Simulation summary

Bi6Po2Te4Se3 (C2/m)
functional: rev-vdW-DF2
magnetic moment per atom: 0.00 μB per atom

Mn2AsTe (I4/mmm)
functional: r2SCAN
magnetic moment per atom: 0.00 μB per atom

Fe9(OH)27·5H2O (P1)
functional: r2SCAN+U
remark: the magnetic order is undecided
magnetic moment per atom: 0.06 μB per atom

cubic MoBaO3
functional: vdW-DF3-opt2
magnetic moment per atom: 0.00 μB per atom

In2C (P2)
functional: r2SCAN
magnetic moment per atom: 0.00 μB per atom

MnP (P63/mmc)
functional: r2SCAN
magnetic moment per atom: 0.00 μB per atom
measured: MnP (Pnma): saturation moment per atom 0.6 μB

Sc11ZrCo7B16 (P6/mmm)
functional: r2SCAN
remark: the magnetic order is undecided
magnetic moment per atom: 0.28 μB per atom

HfPbF6 (Cmme)
functional: r2SCAN
magnetic moment per atom: 0.00 μB per atom

TiCr2Ir3 (P63/mmc)
functional: r2SCAN
magnetic moment per atom: 0.00 μB per atom

GaLuO (P-3)
functional: r2SCAN
magnetic moment per atom: 0.00 μB per atom

AlScNiS4 (P21/m)
functional: r2SCAN+rVV10
magnetic moment per atom: 0.00 μB per atom

Nb2V5Cu3 (Amm2)
functional: r2SCAN
magnetic moment per atom: 0.04 μB per atom

ZnAu (P31m)
functional: r2SCAN
magnetic moment per atom: 0.00 μB per atom

Co2MnSi2 (C2/m)
functional: r2SCAN
remark: the magnetic order is undecided
magnetic moment per atom: 0.70 μB per atom

LiZrCo4 (F-43m)
functional: r2SCAN
magnetic moment per atom: 0.87 μB per atom

Ru3Fe2Si (P-3m1)
functional: r2SCAN
magnetic moment per atom: 0.00 μB per atom